DFT results

Calculations on Cu$_{7}$In$_{3}$ (C2) (-2% uniaxial deformation along [010]) with DFT (PBE) yield a longest In–neighbour distance in the first coordination sphere of 2.974 Å.
Calculations on LaCeCu$_{2}$Sn$_{2}$ (P-6m2) with RPBE yield a maximum local spin moment of 0.703 μB.
Calculations on Sr$_{2}$HfZrO$_{6}$ (P4/mmm) with DFT (PBE) yield a calculated direct band gap of 3.607 eV.
Calculations on La$_{3}$Pt$_{3}$As$_{4}$ (I-43d) with r2SCAN meta-GGA yield an atomic volume of 22.6 Å³ per atom.
With PBEsol+D3(BJ), we obtain for CsCl-type CsI (pressurized to 4 GPa) a calculated band gap of 3.44 eV. In the lab, CsI (B2 (CsCl-type), Pm-3m) at ambient pressure shows a band gap of 6.3 eV.
With HSE06 hybrid DFT, we obtain for Mo$_{4}$SeTe$_{7}$ (P3m1) a calculated direct band gap of 0.793 eV.
With RPBE, we obtain for a freestanding sheet of InSbSe$_{3}$ (remark: doubtful) an ionization energy of 5.39 eV.
With SevenNet-l3i5 (machine-learned potential), we obtain for Cu2Mn2AsPb (P4mm) an E$_{form}$ of 0.13 eV per atom.
With LAK, we obtain for WGeSi (Cmcm) (+1% (010) biaxial strain) an atomic volume of 14.6 Å³ per atom.
With PBE0@PBE, we obtain for Sn$_{2}$S$_{3}$Se (P3m1) (-0.5% (0001) biaxial strain) a calculated direct band gap of 2.473 eV.
Calculations on CdSc$_{2}$SnO$_{6}$ (P-6m2) (pressurized to 3 GPa) with r2SCAN meta-GGA yield a (V − V$_{0}$)/V$_{0}$ of -2.219 %.
Calculations on CaScSi (P4/nmm) with MACE-MPA-0 (machine-learned potential) yield a compression modulus of 46 GPa.
Calculations on CoMnB$_{2}$ (Amm2) with SevenNet-l3i5 (machine-learned potential) yield an E$_{form}$ of -0.40 eV per atom.
Calculations on ordered Cs1.5Rb0.5LiInBr6 (R3m) with DFT (PBEsol) yield an E$_{form}$ of -1.54 eV per atom.
Calculations on InGaO$_{3}$ (R32) ((10-10) in-plane biaxial strain of -2.25%, no out-of-plane cell relaxation) with DFT (PBE) yield an average nearest-neighbor distance ⟨d$_{NN}$⟩ of 2.019 Å, a minimum first-shell coordination distance d$_{min}$ of O of 1.961 Å and a longest O–neighbour distance in the first coordination sphere of 2.089 Å.
Calculations on AlGaAs$_{2}$ (P4/mmm) with DFT (PBEsol) yield a compression modulus of 87 GPa.